At the r2SCAN meta-GGA level, tetragonal As1 Be1 Li1 (No. 129) (remark: without LO-TO splitting) shows a highest-frequency Γ mode without LO–TO splitting of 570 cm-1.